Calculated properties

Crystal  Symmetry  Case  Method  Remark  Result
HfTiTaPd  P4mm  (110) surface, 11.4 Å film  mBEEF  -  theoretical band-gap energy 0.00 eV
(10-10) InPdTi surface  P63/mmc  12.0 Å thin film  HSE06  doubtful: it includes the strain energy of another functional's geometry  surface energy σ 1.77 J m⁻²
(110) Zn4PtLa5 surface  P4/mmm  10.5 Å thin film  PBEsol  -  work function 2.90 eV
(110) AuIrBa2Ge surface  P4/nmm  6.5 Å thin film  PBEsol  -  mean nearest-neighbour (NN) spacing 2.893 Å; vertical distance between the film's topmost and bottommost nuclei 5.239 Å; minimum distance between any two atoms 2.452 Å